orthorhombic aluminum metaborate [Iba2, orthorhombic]; r2SCAN+rVV10; density 2.82 g/cm³; cohesive energy 6.57 eV/atom
tetragonal Ni2RaAs2 [I4/mmm, tetragonal]; DFT (r2SCAN); density 7.78 g/cm³; energy above competing phases 0 meV/atom; cohesive energy 3.98 eV/atom; states at Fermi level 0.71 per eV per atom
Rb2Br3ClF2 [P4mm]; DFT (r2SCAN); density 3.48 g/cm³; energy above competing phases 3 meV/atom; cohesive energy 2.57 eV/atom
tetragonal BiCa6AsN2 [P4/mmm, tetragonal]; r2SCAN+rVV10; density 4.16 g/cm³; energy above competing phases 8 meV/atom; cohesive energy 4.13 eV/atom
CuI3 [Cm]; r2SCAN+rVV10; density 5.48 g/cm³; cohesive energy 2.18 eV/atom
InTa2S4 [Cm]; DFT (r2SCAN); density 6.48 g/cm³; energy above competing phases 8 meV/atom; cohesive energy 5.40 eV/atom; states at Fermi level 0.33 per eV per atom
PbSn(BO3)2 [R-3]; DFT (r2SCAN); density 6.08 g/cm³; energy above competing phases -2 meV/atom; cohesive energy 5.70 eV/atom
hexagonal CrNbGe [P-62m, hexagonal]; DFT (PBE); density 8.13 g/cm³; energy above competing phases 40 meV/atom; cohesive energy 5.22 eV/atom; states at Fermi level 0.59 per eV per atom
tetragonal CuNiLi2P2 [P-4m2, tetragonal]; DFT (PBEsol); density 4.22 g/cm³; states at Fermi level 0.51 per eV per atom
orthorhombic SbSF [Pnma, orthorhombic]; rev-vdW-DF2; density 4.35 g/cm³
orthorhombic Ga3As2SCl [Pmn21, orthorhombic]; vdW-DF3-opt2; density 4.21 g/cm³
orthorhombic OsRu2YB2 [Cmmm, orthorhombic]; DFT (r2SCAN); density 10.58 g/cm³; energy above competing phases 50 meV/atom; cohesive energy 6.67 eV/atom; states at Fermi level 0.55 per eV per atom
hexagonal barium hydroxybromide [P63mc, hexagonal]; DFT (r2SCAN); density 4.08 g/cm³; energy above competing phases 18 meV/atom; cohesive energy 4.33 eV/atom
BaZnTh2N4 [R-3m]; r2SCAN+rVV10; density 7.36 g/cm³; cohesive energy 5.54 eV/atom; states at Fermi level 0.526 per eV per atom
trigonal Au2SrNaP2 [P-3m1, trigonal]; DFT (PBEsol); density 7.26 g/cm³; states at Fermi level 0.17 per eV per atom
orthorhombic Tl2AcRa [Amm2, orthorhombic]; DFT (r2SCAN); density 8.78 g/cm³; cohesive energy 2.69 eV/atom; states at Fermi level 0.81 per eV per atom